DFT results

formula	symmetry	system	theory	result
MgZnO$_{2}$ (magnesium zinc oxide)	P$\bar{6}$m2, no. 187	(10$\bar{1}$0) plane strained biaxially by -1%	rigid-ion Morse (force field)	strain energy 1.087 meV per atom; ⟨σ$_{∥}$⟩ (tension positive) -1.602 GPa
Ni-Co-Pt compound NiCoPt$_{2}$	Cmmm, no. 65	(010) plane strained biaxially by -2%	PBEsol	atomic volume 12.7 Å^3/atom
TaNbCN	P3m1	-1.2% uniaxial strain along [0001]	PBEsol	electronic DOS in a window of about ±0.2 eV centered on the Fermi energy 0.495 states/eV per atom; mean magnitude of the group velocity on the Fermi surface 3.889 10⁵ m/s; strain energy 3.921 meV per atom; axial stress under uniaxial loading (tensile positive) -9.612 GPa
TaVH	Cm	+1.5% biaxial strain in the (001) plane	MACE-MPA-0 (machine-learned potential)	atomic volume 11.5 Å^3/atom
Y$_{3}$AlO$_{6}$ (yttrium aluminum oxide)	R3, no. 146	-	PBEsol	calculated E$_{gap}$ 4.57 eV
In$_{4}$AsSb$_{3}$	R3m, no. 160	-	PBEsol	enthalpy of formation -0.09 eV per atom
Ti-Ta-Nb-Co compound TiTaNbCo$_{9}$	P4mm, no. 99	(001) plane strained biaxially by +1.6%	PBEsol	calculated E$_{gap}$ 0.00 eV
Pb$_{4}$SSe$_{3}$	P4/mmm, no. 123	-	PET-OMAD-S (machine-learned potential)	enthalpy of formation -0.53 eV per atom